Calculated properties

At the r2SCAN with HSE06's shift level, amorphous tantalum silicon oxide (Si/(Ta+Si) = 0.31) (remark: a learned potential made the glass) shows a calculated Tauc-plot optical bandgap of 4.91 eV and a refractive index n at λ = 633 nm of 1.913.

According to r²SCAN, amorphous Ta75Mg25 oxide (remark: a learned potential made the glass) has a static dielectric constant of 16.9.

According to r2SCAN with HSE06's shift, amorphous As23Se70Te7 (remark: a learned potential made the glass; this method failed a lab check: Tauc gap, between like materials) has a calculated Tauc-plot optical bandgap of 1.24 eV.

According to r2SCAN+rVV10, amorphous hafnium yttrium oxide (Y/(Hf+Y) = 0.4) (remark: a learned potential made the glass) has a mass density ρm of 7.819 g/cc, a modulus of elasticity in tension of 125 GPa, a mean cation coordination number of 6.37, a mean bond length of 2.185 angstrom and a formation energy per atom of -3.79 eV atom⁻¹.

According to r²SCAN, amorphous tin aluminum tungsten oxide (Al/(Sn+Al+W) = 0.22, W/(Sn+Al+W) = 0.19) (remark: a learned potential made the glass) has a static dielectric constant of 13.1.

At the r2SCAN+rVV10 level, a-Ge-Te-Sb (32 at.% Te and 25 at.% Sb, balance Ge) (remark: a learned potential made the glass) shows a mass density ρm of 5.669 g/cc, a modulus of elasticity in tension of 35.6 GPa, a mean coordination of 3.20, a mean bond length of 2.695 angstrom and a formation energy per atom of 0.0973 eV atom⁻¹.

At the r2SCAN with HSE06's shift level, amorphous lanthanum zirconium niobium oxide (Zr/(La+Zr+Nb) = 0.31, Nb/(La+Zr+Nb) = 0.14) (remark: a learned potential made the glass) shows a calculated Tauc-plot optical bandgap of 4.72 eV and a refractive index n at λ = 633 nm of 2.099.

According to r2SCAN+rVV10, amorphous gallium tin zinc oxide (Sn/(Ga+Sn+Zn) = 0.18, Zn/(Ga+Sn+Zn) = 0.1) (remark: a learned potential made the glass) has a mass density ρm of 5.612 g/cc, a modulus of elasticity in tension of 121 GPa, a mean cation coordination number of 4.81, a mean bond length of 1.940 angstrom and a formation energy per atom of -1.92 eV atom⁻¹.

According to r2SCAN with HSE06's shift, amorphous Sb25Ge12Te51Se12 (remark: a learned potential made the glass) has a refractive index n at λ = 1550 nm of 4.665.

At the r2SCAN+rVV10 level, a-ITZO (Sn:Zn:In = 64:31:5) (remark: a learned potential made the glass) shows a mass density ρm of 6.393 g/cc, a modulus of elasticity in tension of 121 GPa, a mean cation coordination number of 5.43, a mean bond length of 2.059 angstrom and a formation energy per atom of -1.71 eV atom⁻¹.

According to r2SCAN+rVV10, amorphous indium tin tungsten oxide (Sn/(In+Sn+W) = 0.36, W/(In+Sn+W) = 0.06) (remark: a learned potential made the glass) has a mass density ρm of 6.807 g/cc, a modulus of elasticity in tension of 107 GPa, a mean cation coordination number of 5.76, a mean bond length of 2.111 angstrom and a formation energy per atom of -1.81 eV atom⁻¹.

At the r2SCAN with HSE06's shift level, amorphous tantalum silicon hafnium oxide (Si/(Ta+Si+Hf) = 0.25, Hf/(Ta+Si+Hf) = 0.17) (remark: a learned potential made the glass) shows a calculated Tauc-plot optical bandgap of 4.84 eV and a refractive index n at λ = 633 nm of 1.907.

According to r²SCAN, amorphous hafnium niobium yttrium zirconium oxide (Nb/(Hf+Nb+Y+Zr) = 0.27, Y/(Hf+Nb+Y+Zr) = 0.22, Zr/(Hf+Nb+Y+Zr) = 0.2) (remark: a learned potential made the glass) has a static dielectric constant of 21.9.

According to r2SCAN with HSE06's shift, amorphous niobium aluminum oxide (Nb0.77Al0.23O2.27) (remark: a learned potential made the glass) has a calculated Tauc-plot optical bandgap of 4.27 eV and a refractive index n at λ = 633 nm of 2.033.

According to r²SCAN, amorphous titanium tantalum tellurium oxide (Ta/(Ti+Ta+Te) = 0.34, Te/(Ti+Ta+Te) = 0.1) (remark: a learned potential made the glass) has a static dielectric constant of 23.5.

According to r2SCAN with HSE06's shift, a-Se-Ge-Te (27 at.% Ge and 14 at.% Te, balance Se) (remark: a learned potential made the glass; this method failed a lab check: Tauc gap, between like materials) has a calculated Tauc-plot optical bandgap of 1.27 eV.

At the r²SCAN level, amorphous Co-B alloy (28 at.% B, balance Co) (remark: a learned potential made the glass) shows a mass density ρm of 8.157 g/cc, a mean coordination of 12.1, a mean bond length of 2.365 angstrom and a formation energy per atom of -0.00339 eV atom⁻¹.

According to r2SCAN+rVV10, amorphous Ta90Hf10 oxide (remark: a learned potential made the glass) has a mass density ρm of 7.561 g/cc, a modulus of elasticity in tension of 88.6 GPa, a mean cation coordination number of 5.60, a mean bond length of 1.971 angstrom and a formation energy per atom of -3.08 eV atom⁻¹.

At the r²SCAN level, amorphous Fe-B alloy (31 at.% B, balance Fe) (remark: a learned potential made the glass) shows a mass density ρm of 7.117 g/cc, a mean coordination of 11.8, a mean bond length of 2.399 angstrom and a formation energy per atom of -0.0218 eV atom⁻¹.

According to r2SCAN+rVV10, non-crystalline silicon-carbon-nitrogen-hydrogen (29 at.% Si, 32 at.% C, 26 at.% N and 13 at.% H, ρ = 2.337 g/cm³) (remark: a learned potential made the glass) has a modulus of elasticity in tension of 165 GPa, a mean coordination of 3.36, a mean bond length of 1.731 angstrom, a formation energy per atom of -0.260 eV atom⁻¹ and a hydrostatic pressure of -4.0 GPa.

According to r2SCAN+rVV10, amorphous aluminum zinc silicon oxide (Zn/(Al+Zn+Si) = 0.2, Si/(Al+Zn+Si) = 0.18) (remark: a learned potential made the glass) has a mass density ρm of 3.403 g/cc, a modulus of elasticity in tension of 125 GPa, a mean cation coordination number of 4.35, a mean bond length of 1.808 angstrom and a formation energy per atom of -2.89 eV atom⁻¹.

According to r2SCAN+rVV10, amorphous hafnium strontium yttrium oxide (Hf0.81Sr0.1Y0.09O1.855) (remark: a learned potential made the glass) has a mass density ρm of 8.342 g/cc, a modulus of elasticity in tension of 124 GPa, a mean cation coordination number of 6.33, a mean bond length of 2.178 angstrom and a formation energy per atom of -3.71 eV atom⁻¹.

At the r2SCAN with HSE06's shift level, amorphous tantalum silicon oxide (Si/(Ta+Si) = 0.33) (remark: a learned potential made the glass) shows a calculated Tauc-plot optical bandgap of 4.96 eV and a refractive index n at λ = 633 nm of 1.880.

According to r²SCAN, a-Te-As-Ge (22 at.% As and 15 at.% Ge, balance Te) (remark: a learned potential made the glass) has a static dielectric constant of 21.9.

According to r²SCAN, amorphous tin zinc gallium oxide (Zn/(Sn+Zn+Ga) = 0.22, Ga/(Sn+Zn+Ga) = 0.07) (remark: a learned potential made the glass) has a static dielectric constant of 14.1.

At the r²SCAN level, a-Se-Te-Sb-Ge (28 at.% Te, 19 at.% Sb and 13 at.% Ge, balance Se) (remark: a learned potential made the glass) shows a static dielectric constant of 21.1.

According to r2SCAN+rVV10, amorphous tin indium gallium aluminum oxide (In/(Sn+In+Ga+Al) = 0.2, Ga/(Sn+In+Ga+Al) = 0.14, Al/(Sn+In+Ga+Al) = 0.09) (remark: a learned potential made the glass) has a mass density ρm of 6.297 g/cc, a modulus of elasticity in tension of 126 GPa, a mean cation coordination number of 5.60, a mean bond length of 2.049 angstrom and a formation energy per atom of -1.90 eV atom⁻¹.

At the r²SCAN level, amorphous indium zinc hafnium tin oxide (Zn/(In+Zn+Hf+Sn) = 0.3, Hf/(In+Zn+Hf+Sn) = 0.2, Sn/(In+Zn+Hf+Sn) = 0.06) (remark: a learned potential made the glass) shows a static dielectric constant of 15.5.

According to r2SCAN with HSE06's shift, a-ZrON (38.5 at.% Zr, 30.8 at.% O and 30.8 at.% N) (remark: a learned potential made the glass) has a calculated Tauc-plot optical bandgap of 2.99 eV and a refractive index n at λ = 633 nm of 2.614.

At the r2SCAN+rVV10 level, amorphous zirconium yttrium strontium hafnium oxide (Y/(Zr+Y+Sr+Hf) = 0.25, Sr/(Zr+Y+Sr+Hf) = 0.23, Hf/(Zr+Y+Sr+Hf) = 0.12) (remark: a learned potential made the glass) shows a mass density ρm of 5.616 g/cc, a modulus of elasticity in tension of 115 GPa, a mean cation coordination number of 6.34, a mean bond length of 2.278 angstrom and a formation energy per atom of -3.66 eV atom⁻¹.

According to r2SCAN with HSE06's shift, amorphous La70Hf30 oxynitride with 10% N (remark: a learned potential made the glass) has a calculated Tauc-plot optical bandgap of 3.88 eV and a refractive index n at λ = 633 nm of 2.145.

At the r2SCAN+rVV10 level, a-ZrHfON (21.5 at.% Zr, 16.9 at.% Hf, 30.8 at.% O and 30.8 at.% N) (remark: a learned potential made the glass) shows a mass density ρm of 7.461 g/cc, a modulus of elasticity in tension of 151 GPa, a mean cation coordination number of 5.86, a mean bond length of 2.144 angstrom and a formation energy per atom of -2.64 eV atom⁻¹.